{"formula": "Mg2CaAs2", "sg": "P-3m1", "xc": "an optimally tuned hybrid with spin-orbit coupling", "computed band-gap energy [eV]": 2.11}
{"formula": "Ti3Se2S4", "sg": "P3m1", "xc": "r²SCAN+D4", "computed band-gap energy [eV]": 0.00}
{"formula": "lukkulaisvaaraite (Pd14Ag2Te9)", "xc": "HSE06", "computed band-gap energy [eV]": 0.00}
{"formula": "Nb3P2", "sg": "P4/m", "xc": "r²SCAN+rVV10", "computed band-gap energy [eV]": 0.00}